First-principles data

When a neutral F vacancy (site 1 of 3) in Rb4KF5 (Immm) (30-atom cell) is calculated with HSE06, the mean outward displacement of first-shell atoms from the defect site is 0.117 angstrom and the maximum change in position of a host atom is 0.169 angstrom.
When a neutral Sb_V center in NbVGe2Sb2 (P4mm) (supercell size: 24 atoms) is calculated with r2SCAN, the mean outward displacement of first-shell atoms from the defect site is 0.134 angstrom and the maximum change in position of a host atom is 0.252 angstrom.
We ran r2SCAN on a neutral V_Mo center (next to 8 Mo) in NbMo3 (P4/mmm) (supercell size: 32 atoms) and found that its mean outward displacement of first-shell atoms from the defect site is -0.005 angstrom and its maximum change in position of a host atom is 0.021 angstrom.
When a neutral Rh_Au center in RhAuCu2 (P4/mmm) (supercell size: 32 atoms) is calculated with r2SCAN, the mean outward displacement of first-shell atoms from the defect site is -0.029 angstrom and the maximum change in position of a host atom is 0.030 angstrom.
We ran HSE06 on a neutral O vacancy (site 2 of 4) in LiNiSO4F (P-1) (32-atom cell) and found that its mean outward displacement of first-shell atoms from the defect site is 0.009 angstrom and its maximum change in position of a host atom is 0.818 angstrom.
We ran r2SCAN on a neutral Al-on-Co antisite in Co2AgAl3 (P4/mmm) (24-atom cell) and found that its mean outward displacement of first-shell atoms from the defect site is 0.108 angstrom and its maximum change in position of a host atom is 0.150 angstrom.
When a neutral V_Pb center (site 1 of 5) in Pb5SnS5Te (Cm) (supercell size: 36 atoms) is calculated with r2SCAN+rVV10, the mean outward displacement of first-shell atoms from the defect site is 0.272 angstrom and the maximum change in position of a host atom is 1.163 angstrom.
We ran r2SCAN on a neutral V_Ga center (site 3 of 3) in InGa3Al3Sb7 (Imm2) (supercell size: 28 atoms) and found that its mean outward displacement of first-shell atoms from the defect site is -0.180 angstrom and its maximum change in position of a host atom is 0.213 angstrom.
We ran r2SCAN on a neutral Ge vacancy (site 4 of 4) in SnSiGe2 (Pmc21) (32-atom cell) and found that its mean outward displacement of first-shell atoms from the defect site is -0.562 angstrom and its maximum change in position of a host atom is 2.436 angstrom.
When a neutral Ga_Cu center in Sc2CuGa2 (P4/mbm) (supercell size: 30 atoms) is calculated with r2SCAN, the mean outward displacement of first-shell atoms from the defect site is 0.103 angstrom and the maximum change in position of a host atom is 0.105 angstrom.
When a neutral Nb vacancy (site 2 of 4) in Nb2CN (P3m1) (32-atom cell) is calculated with r2SCAN, the mean outward displacement of first-shell atoms from the defect site is 0.047 angstrom and the maximum change in position of a host atom is 0.175 angstrom.
When a neutral v_Hf center (site 2 of 3) in Hf3TiVN5 (R3m) (supercell size: 40 atoms) is calculated with r2SCAN, the mean outward displacement of first-shell atoms from the defect site is 0.076 angstrom and the maximum change in position of a host atom is 0.144 angstrom.
We ran PBEsol on a neutral Li_Cd center in Li4CdP2 (R-3m) (supercell size: 28 atoms) and found that its mean outward displacement of first-shell atoms from the defect site is -0.034 angstrom and its maximum change in position of a host atom is 0.095 angstrom.
When a neutral Mn_At center in MnAt2 (C2/m) (supercell size: 36 atoms) is calculated with r2SCAN+rVV10, the mean outward displacement of first-shell atoms from the defect site is 0.171 angstrom and the maximum change in position of a host atom is 0.408 angstrom.
When a neutral v_Mo center in VMoC (P3m1) (supercell size: 27 atoms) is calculated with r2SCAN, the mean outward displacement of first-shell atoms from the defect site is 0.030 angstrom and the maximum change in position of a host atom is 0.072 angstrom.
When a neutral Se_Te center (site 2 of 2) in Ge7S3Se2Te2 (Cm) (supercell size: 42 atoms) is calculated with PBEsol, the mean outward displacement of first-shell atoms from the defect site is -0.089 angstrom and the maximum change in position of a host atom is 0.192 angstrom.
When a neutral V_Ta center (site 3 of 4) in Ta2NbCN2 (Cm) (supercell size: 36 atoms) is calculated with r2SCAN, the mean outward displacement of first-shell atoms from the defect site is 0.157 angstrom and the maximum change in position of a host atom is 0.198 angstrom.
When a neutral Ag_Cu center in AgCu4Zn8 (C2/m) (supercell size: 26 atoms) is calculated with r2SCAN, the mean outward displacement of first-shell atoms from the defect site is 0.071 angstrom and the maximum change in position of a host atom is 0.085 angstrom.
When a neutral v_Co center (7-fold site) in V4Co5Sb5 (I-4) (supercell size: 28 atoms) is calculated with r2SCAN, the mean outward displacement of first-shell atoms from the defect site is -0.051 angstrom and the maximum change in position of a host atom is 0.206 angstrom.
We ran r2SCAN on a neutral V_Ti center in TiPtAl (P63/mmc) (supercell size: 36 atoms) and found that its mean outward displacement of first-shell atoms from the defect site is -0.039 angstrom and its maximum change in position of a host atom is 0.277 angstrom.
When a neutral Hf vacancy in HfTiZn2 (Fm-3m) (32-atom cell) is calculated with r2SCAN, the mean outward displacement of first-shell atoms from the defect site is -0.274 angstrom and the maximum change in position of a host atom is 0.274 angstrom.
When a neutral Ca_Rh center in Ca2RhN2 (I4/mmm) (supercell size: 25 atoms) is calculated with r2SCAN, the mean outward displacement of first-shell atoms from the defect site is 0.322 angstrom and the maximum change in position of a host atom is 0.322 angstrom.
We ran r2SCAN on a neutral V_Sb center (6-fold site) in Sb3Te2 (R-3m) (supercell size: 65 atoms) and found that its mean outward displacement of first-shell atoms from the defect site is -0.070 angstrom and its maximum change in position of a host atom is 0.123 angstrom.
We ran PBEsol on a neutral Sn_Pb center (site 1 of 2) in Pb3CdSn2S6 (P-1) (supercell size: 36 atoms) and found that its mean outward displacement of first-shell atoms from the defect site is -0.047 angstrom and its maximum change in position of a host atom is 0.058 angstrom.